* gaseous SSF, name: fluorosulfidosulfur: ωB97M-V//ωB97X-D3(BJ) (remark: not checked against measurements) adiabatic electron affinity 1.97 eV
* gaseous PMe2(NCO), name: (isocyanato)dimethylphosphine: PBE0-D3(BJ)//ωB97X-D3(BJ) (remark: not checked against measurements; the ion is at best metastable; a dipole-bound anion wouldn't show in this basis) adiabatic electron affinity (the anion is in loosely held pieces) 0.00 eV
* gaseous La(NHMe)2, name: bis(methylamido)lanthanum: ωB97M-V//ωB97X-D3(BJ) (remark: not checked against measurements) adiabatic electron affinity 0.64 eV
* gaseous OsCp, name: (cyclopentadienyl)osmium: CCSD(T)//ωB97X-D3(BJ) (remark: not checked against measurements; a structure keeps a stray imaginary mode; a ground state's spin is unsure) adiabatic electron affinity 0.74 eV
* gaseous Mg(EtCp)2, name: bis(ethylcyclopentadienyl)magnesium: PBE0-D3(BJ)//ωB97X-D3(BJ) (remark: not checked against measurements; the ion is at best metastable) adiabatic electron affinity -0.25 eV, anion vertical detachment energy 0.97 eV
* gaseous Al(nPr)Cl2, name: dichloro(propyl)aluminium: CCSD(T)//ωB97X-D3(BJ) (remark: not checked against measurements) adiabatic electron affinity 0.87 eV, anion vertical detachment energy 1.96 eV
* gaseous NiPr, name: isopropylnitrene: ωB97M-V//ωB97X-D3(BJ) adiabatic electron affinity 0.26 eV
* gaseous [LiCl]2, name: lithium chloride dimer: PBE0-D3(BJ)//ωB97X-D3(BJ) (remark: not checked against measurements; the ion is at best metastable) adiabatic electron affinity (the anion is rearranged) 0.22 eV, anion vertical detachment energy (the anion is rearranged) 1.50 eV
* gaseous SiMe2, name: dimethylsilicon: PBE0-D3(BJ)//ωB97X-D3(BJ) (remark: this method's mean absolute error is over its lab check's limit) adiabatic electron affinity 0.55 eV
* gaseous Mo(allyl), name: (allyl)molybdenum: r²SCAN-D4//ωB97X-D3(BJ) (remark: not checked against measurements; a ground state's spin is unsure) adiabatic electron affinity 0.67 eV, anion vertical detachment energy 0.64 eV
* gaseous MnOBr2, name: dibromooxomanganese: CCSD(T)//ωB97X-D3(BJ) (remark: not checked against measurements; a large triples correction; spin-contaminated) adiabatic electron affinity 3.49 eV
* gaseous CH3CHN(CH2CH3)2: ωB97M-V//ωB97X-D3(BJ) (remark: not checked against measurements; the ion is at best metastable) adiabatic electron affinity -0.27 eV
* gaseous CHFCl, name: chlorofluoromethyl radical: r²SCAN-D4//ωB97X-D3(BJ) (remark: this method's mean absolute error is over its lab check's limit) adiabatic electron affinity 0.93 eV
* gaseous SiHFClBr, name: bromochlorofluorosilane: ωB97M-V//ωB97X-D3(BJ) (remark: not checked against measurements) adiabatic electron affinity 0.46 eV, anion vertical detachment energy 2.61 eV
* gaseous SeO, name: selenium monoxide: PBE0-D3(BJ)//ωB97X-D3(BJ) (remark: this method's mean absolute error is over its lab check's limit) adiabatic electron affinity 1.40 eV
* gaseous Ni(CO)(CNMe), name: carbonyl(methyl isocyanide)nickel: B2GP-PLYP-D3(BJ)//ωB97X-D3(BJ) (remark: not checked against measurements; spin-contaminated) adiabatic electron affinity -0.21 eV, anion vertical detachment energy 0.34 eV